DFT results

crystal	symmetry	system	theory	remark	result
ScAuS2	P3m1	-	LDA	doubtful: it includes the strain energy of another functional's geometry	formation energy -1.15 eV/atom
TaPd2Ni	P4/mmm	-3.6% (001) biaxial strain	PET-OMat-S (machine-learned potential)	-	volume 14.2 Å³/atom